Calculated properties

Formula	Symmetry	System	Method	Remark	Result
HfZrSnTe6	P3m1, No. 156	-	r2SCAN+D3(BJ)	-	mean atomic volume 31.6 A^3/atom
ZnSO4	Pnma	-1.6% uniaxial strain along [010]	PET-OMAD-S+D3(BJ) (machine-learned potential)	-	total energy per atom referenced to zero strain 0.776 meV atom⁻¹; uniaxial stress σ (positive in tension) -1.422 GPa
PbCdSeTe	P3m1	-	r²SCAN	doubtful: it includes the strain energy of another functional's geometry	heat of formation -0.47 eV per atom
In$_2$Ga$_3$AlAs$_6$	P3m1	-	GGA-PBEsol	-	mean atomic volume 24.5 A^3/atom